HISS predicts that Va_Au⁰ in Co3AuN [Pm-3m] (supercell size: 35 atoms) has a net spin moment of the cell of 38.67 μB and a largest spin moment on one atom of 1.904 μB. mTASK gives YMoN3 (010) [Pmc2_1] (d_slab = 11.8 Å) an ionization potential of 4.69 eV. GAM gives Nb substituting for Hf (site 3 of 4) in Hf4SSe7 [Pm] (1 in 8) (remark: doubtful) a net spin moment of the cell of 1 μB and a largest spin moment on one atom of 0.678 μB. PBEsol gives Va_O⁰ (site 4 of 4) in Mn2CuAs2O8 [P-1] (supercell size: 26 atoms, reference: pure elements) a formation energy of 2.48 eV. PBEsol gives Zr_In in ZnInAlTe4 [I-4] (site fraction 1/5) a substitution energy of 0.37 eV. rev-vdW-DF2 predicts that a sheet of ε-InSe [P-6m2] (3 layers) has an ionization potential of 5.67 eV. LDA gives N_S in Li4SSe [P4/mmm] (site fraction 1/4) (remark: doubtful: it includes the strain energy of another functional's geometry) a substitution energy of 4.68 eV. HSE06 predicts that Al_V in V3Co [Pm-3n] (site fraction 1/24) has a density of states within about 0.4 eV of the Fermi level of 0.478 states/eV per atom. vdW-DF-cx predicts that an atomically thin sheet of V2CAs2 [R-3m] (2 ML) has a work function of 5.16 eV. HSE06 predicts that Fe substituting for Rh in HfZrMoRh [F-43m] (1 in 8) has a density of states within about 0.4 eV of the Fermi level of 0.453 states/eV per atom, a spin polarisation near the Fermi level of -4.16 %, a net spin moment of the cell of 3.742 μB and a largest spin moment on one atom of 3.521 μB. HISS predicts that BaPdCl4 (010) [Pbcn] (d_slab = 12.4 Å) has a calculated band gap of 4.03 eV. PET-OMat-S (machine-learned potential) gives Pd6AuIn8 [R-3] a formation energy of -0.44 eV/atom.